Calculated properties

With RPBE//rev-vdW-DF2, we obtain for SiCl4* on Mo(321) (remark: the same calculation in rev-vdW-DF2 missed its lab check; some starts fell apart, so it may be short-lived) an energy of adsorption (negative = exothermic) of 0.21 eV and an E_f [HCl(g)/SiH4(g)/H2(g) reference] of -2.54 eV.
With rev-vdW-DF2//r²SCAN+rVV10, we obtain for H2O adsorption on Si(100)-2×1 with a single F on each atom of every dimer (non-dissociative adsorption, θ = 0.85 nm⁻²) (remark: not checked against measurements) an adsorption energy, defined as E(adsorbate/surface) − E(surface) − E(free adsorbate) of -0.52 eV.
Calculations on HCOOH* on Ni(111) with r²SCAN+rVV10//rev-vdW-DF2 (remark: the same calculation in rev-vdW-DF2 missed its lab check) yield an energy of adsorption (negative = exothermic) of -0.84 eV and an E_f [H2O(g)/CH4(g)/H2(g) reference] of 1.41 eV.
With RPBE-D3//r²SCAN+rVV10, we obtain for MeCHO adsorbed on α-cristobalite SiO2(101) with 2.4 OSiMe3 and 2.4 OH per nm² (non-dissociative adsorption, θ = 0.61 nm⁻²) (remark: not checked against measurements; distant slab atoms move, so it may depend on the cell's size; one of several forms of this termination; at best metastable, as a reacted form is lower in r2SCAN+rVV10) an adsorption energy, defined as E(adsorbate/surface) − E(surface) − E(free adsorbate) of -0.56 eV.
Calculations on hexafluoroacetylacetone (enol) adsorbed on Ru(0001), with a quarter layer of O in hcp hollows (2×2) (coverage 0.99 per nm², intact) with vdW-DF2 (remark: not checked against measurements) yield an adsorption energy, defined as E(adsorbate/surface) − E(surface) − E(free adsorbate) of -0.35 eV.
Calculations on CHF3 on clean amorphous InGaZnO4 (non-dissociative adsorption, θ = 0.86 nm⁻²) with rev-vdW-DF2//r²SCAN+rVV10 (remark: not checked against measurements; one small patch, and a learned potential made the glass) yield an adsorption energy, defined as E(adsorbate/surface) − E(surface) − E(free adsorbate) of -0.54 eV.
With HSE06-D3//r²SCAN+rVV10, we obtain for SiF2 adsorbed on hydroxylated α-Al2O3(0001), with 15.3 bridging OH per nm² (coverage 0.73 per nm², intact) (remark: not checked against measurements) an adsorption energy, defined as E(adsorbate/surface) − E(surface) − E(free adsorbate) of -1.56 eV.
Calculations on BH2OC(CF3)(CHC(CF3)(O))/Rh(111) with optB88-vdW//rev-vdW-DF2 (remark: the same calculation in rev-vdW-DF2 missed its lab check; a bond is so stretched that an adsorbate may be little more than its pieces; some starts fell apart, so it may be short-lived) yield an energy of adsorption (negative = exothermic) of -2.27 eV and a formation energy with gas-phase BH3, H2O, CH4, HF and H2 molecules as reference of 5.71 eV.
Calculations on GaEt3 adsorbed on hydroxylated bixbyite In2O3(111), with 3.4 bridging OH per nm² (coverage 0.56 per nm², intact) with rev-vdW-DF2//r²SCAN+rVV10 (remark: not checked against measurements; at best metastable, as a reacted form is lower in r2SCAN+rVV10) yield an adsorption energy, defined as E(adsorbate/surface) − E(surface) − E(free adsorbate) of -1.23 eV.
With r²SCAN+rVV10 in VASP, we obtain for trimethyl indium adsorbed on the bare (110) facet of In0.5Ga0.5As (non-dissociative adsorption, θ = 0.69 nm⁻²) (remark: this method missed its lab check; partly dissociated, with a bond stretched by over 18%; the alloy is an ordered stand-in) an adsorption energy, defined as E(adsorbate/surface) − E(surface) − E(free adsorbate) of -1.55 eV.
With r²SCAN+rVV10, we obtain for atomic H adsorbed on Ge(111), with one H on each top Ge atom (coverage of 0.80 × 10¹⁴ cm⁻²) (remark: not checked against measurements; at best metastable, as a reacted form is lower in r2SCAN+rVV10; a bond of the surface opens) an adsorption energy, defined as E(adsorbate/surface) − E(surface) − E(free adsorbate) of -0.84 eV and an adsorption energy relative to ½ H2 of 1.50 eV.
With CCSD(T)-corrected RPA+rSE//r²SCAN+rVV10, we obtain for adsorbed NH3 on β-Si3N4(0001) terminated with 6.0 F plus 6.0 NH per nm² (non-dissociative adsorption, θ = 0.67 nm⁻²) (remark: not checked against measurements) an adsorption energy, defined as E(adsorbate/surface) − E(surface) − E(free adsorbate) of -0.39 eV.
With r²SCAN+rVV10, we obtain for CH4 adsorbed on chlorinated rutile TiO2(110), with 2.6 terminal Cl and 2.6 bridging Cl per nm² (coverage 0.87 per nm², intact) (remark: not checked against measurements; depends on the slab's thickness) an adsorption energy, defined as E(adsorbate/surface) − E(surface) − E(free adsorbate) of -0.32 eV.
Calculations on the H2S adsorption complex on clean Ag(111) (non-dissociative adsorption, θ = 0.87 nm⁻²) with RPBE (remark: the same calculation in r2SCAN+rVV10 missed its lab check) yield an adsorption energy, defined as E(adsorbate/surface) − E(surface) − E(free adsorbate) of -0.01 eV.
Calculations on SiMe3(OMe) adsorbed on bare α-MoO3(010) (non-dissociative adsorption, θ = 0.77 nm⁻²) with RPBE-D3//r²SCAN+rVV10 (remark: not checked against measurements; at best metastable, as a reacted form is lower in r2SCAN+rVV10) yield an adsorption energy, defined as E(adsorbate/surface) − E(surface) − E(free adsorbate) of -0.34 eV.
Calculations on N2O at the H-terminated 4H-SiC(0001) surface, one H atom per topmost Si (non-dissociative adsorption, θ = 1.02 nm⁻²) with r²SCAN+rVV10 (remark: not checked against measurements; at best metastable, as a reacted form is lower in r2SCAN+rVV10) yield an adsorption energy, defined as E(adsorbate/surface) − E(surface) − E(free adsorbate) of -0.13 eV.
With HSE06-D3//r²SCAN+rVV10, we obtain for 1,3-dimethylimidazol-2-ylidene adsorbed on amorphous HfO2 with 6.7 OH per nm² (non-dissociative adsorption, θ = 0.84 nm⁻²) (remark: not checked against measurements; one small patch, and a learned potential made the glass) an adsorption energy, defined as E(adsorbate/surface) − E(surface) − E(free adsorbate) of -1.82 eV.
With rev-vdW-DF2, we obtain for cyclo[CH2CH2CH2CH2CH2CH2CHCH](ads) on Ir(111) (remark: this method missed its lab check) an energy of adsorption (negative = exothermic) of -1.67 eV and a ΔE_form (ref. CH4(g) and H2(g)) of 5.19 eV.
Calculations on HF on an amorphous Si2N2O substrate functionalized with NH2 (1.7/nm²), OH (3.4/nm²) and NH (3.4/nm²) (non-dissociative adsorption, θ = 0.85 nm⁻²) with rev-vdW-DF2//r²SCAN+rVV10 (remark: not checked against measurements; one small patch, and a learned potential made the glass; the surface is metastable, as it has a lower form) yield an adsorption energy, defined as E(adsorbate/surface) − E(surface) − E(free adsorbate) of -0.85 eV.
With optB88-vdW, we obtain for clean C54-TiSi2(001) with adsorbed ZrCl4 (non-dissociative adsorption, θ = 0.64 nm⁻²) (remark: not checked against measurements; partly dissociated, with a bond stretched by over 18%; the thin slab distorts; the surface is metastable, as it has a lower form) an adsorption energy, defined as E(adsorbate/surface) − E(surface) − E(free adsorbate) of -3.84 eV.
Calculations on CO on Si-terminated CoSi2(111) with rev-vdW-DF2 (remark: this method missed its lab check) yield an energy of adsorption (negative = exothermic) of -1.53 eV and an E_f [CH4(g)/H2O(g)/H2(g) reference] of 1.22 eV.
With rev-vdW-DF2, we obtain for CF3COOH adsorbed on bare RuO2(110) (coverage 0.85 per nm², intact) (remark: the same calculation in r2SCAN+rVV10 missed its lab check; at best metastable, as a reacted form is lower in r2SCAN+rVV10) an adsorption energy, defined as E(adsorbate/surface) − E(surface) − E(free adsorbate) of -1.25 eV.
Calculations on InI3 adsorbed on bare Cu(111) (coverage 1.14 per nm², intact) with vdW-DF2 (remark: the same calculation in r2SCAN+rVV10 missed its lab check; partly dissociated, with a bond stretched by over 18%; counts from the monomer, though the vapour can be largely dimers; at best metastable, as a reacted form is lower in r2SCAN+rVV10) yield an adsorption energy, defined as E(adsorbate/surface) − E(surface) − E(free adsorbate) of -2.33 eV.
Calculations on HCOOH adsorbed on diamond(100)-(2×1), with one H on each dimer atom (coverage 0.99 per nm², intact) with RPBE-D3//r²SCAN+rVV10 (remark: not checked against measurements) yield an adsorption energy, defined as E(adsorbate/surface) − E(surface) − E(free adsorbate) of -0.25 eV.
With r²SCAN+rVV10//rev-vdW-DF2, we obtain for C2H2 adsorbed on Ni/Si-terminated NiSi(111) (remark: the same calculation in rev-vdW-DF2 missed its lab check) an energy of adsorption (negative = exothermic) of -3.17 eV and a ΔE_form (ref. CH4(g) and H2(g)) of 1.74 eV.
With ωB97M-V//r²SCAN+rVV10, we obtain for ZrCp(NMe2)3 adsorbed on bare InP(110) (non-dissociative adsorption, θ = 0.68 nm⁻²) (remark: the same calculation in r2SCAN+rVV10 missed its lab check) an adsorption energy, defined as E(adsorbate/surface) − E(surface) − E(free adsorbate) of -1.70 eV.
With r²SCAN+rVV10, we obtain for HCHO/RuAl(110), clean surface (non-dissociative adsorption, θ = 1.00 nm⁻²) (remark: this method missed its lab check) an adsorption energy, defined as E(adsorbate/surface) − E(surface) − E(free adsorbate) of -1.96 eV.
Calculations on NH2 on an isolated monolayer of MoS2 (non-dissociative adsorption, θ = 0.72 nm⁻²) with rev-vdW-DF2//r²SCAN+rVV10 (remark: not checked against measurements) yield an adsorption energy, defined as E(adsorbate/surface) − E(surface) − E(free adsorbate) of -0.23 eV.
Calculations on H2O/β-Ga2O3(010) (clean surface) (non-dissociative adsorption, θ = 0.73 nm⁻²) with ωB97M-V//r²SCAN+rVV10 (remark: the surface is metastable, as it has a lower form) yield an adsorption energy, defined as E(adsorbate/surface) − E(surface) − E(free adsorbate) of -1.65 eV.
With rev-vdW-DF2, we obtain for AlBr2I on Al-terminated Al3Ta(110) (remark: this method missed its lab check) an energy of adsorption (negative = exothermic) of -2.53 eV and an energy of formation from Al(s), HBr(g), HI(g) and H2(g) of -5.43 eV.
With optB88-vdW//rev-vdW-DF2, we obtain for cyclo[C(CHCH3)CHCHCHCH] on Si-terminated IrSi(011) (axes b < a < c) (remark: the same calculation in rev-vdW-DF2 missed its lab check) an energy of adsorption (negative = exothermic) of -2.18 eV and a ΔE_form (ref. CH4(g) and H2(g)) of 6.04 eV.
With r²SCAN+rVV10//rev-vdW-DF2, we obtain for Al(CH3)3 adsorbed on (110)-oriented, Al/Co-terminated CoAl after predeposition of 14.3 Al atoms per nm² (supercell area of 0.91 nm²) (remark: the same calculation in rev-vdW-DF2 missed its lab check on clean surfaces; an adsorbed state may be short-lived; it may split as it lands; the slab's lower magnetic state isn't used) an energy of adsorption (negative = exothermic) of -1.51 eV and an E_ads − E_ads(clean surface), positive if weaker of 0.19 eV.